Q: What does ωB97M-V/SMD//B3LYP-D4 with no outer waters give for the [Al(NO3)(OH)(H2O)4]⁺ cation in water (octahedral, singlet, ligand bound by 1 O; ligand, in any protonation state: nitrate)?
A: The Wiberg bond order from Al to the ligand's O is 0.38, the Wiberg bond order from Al to hydroxide is 0.59, the lowest Wiberg bond order from Al to water is 0.34 and the highest Wiberg bond order from Al to water is 0.36.